DFT results

| compound | space group | theory | average electron effective mass [mₑ] |
|---|---|---|---|
| monoclinic C9H11NO3S | P21/m | r2SCAN+rVV10 | 9.40 |
| Na4Fe3AlO8 | P1 | r2SCAN+U | 38.00 |
| C4H14Cl2NO8Sm | P21 | r2SCAN+rVV10 | 2.40 |
| SrPbCdO2Cl2 | Cm | DFT-r2SCAN | 1.00 |
| orthorhombic Ba2 Mn1 Pu1 S5 | Cmc21 | r2SCAN+rVV10 | 45.00 |
| tetragonal potassium hexafluorotantalate(V) | P42/mcm | DFT-r2SCAN | 39.00 |
| LaGe3N5 | P212121 | DFT-r2SCAN | 0.32 |
| RbUV2O8 | P-3m1 | r2SCAN+U | 1.80 |